the reaction Hf(HN(CH3)2)(N(CH3)2)Cp(NH)* → Hf(N(CH3)2)Cp(NH)* + HN(CH3)2* on Hf/N-terminated HfN(100) was studied in rev-vdW-DF2, where its d(Hf–N) at the transition state for the bond being cleaved equals 3.02 Å, its absolute value of the transition-state imaginary frequency, frozen slab equals 47 cm⁻¹, its Bader charge on the adsorbate in the transition state (net) equals -0.80 e and its ΔZPE‡ (forward) equals 0.00 eV.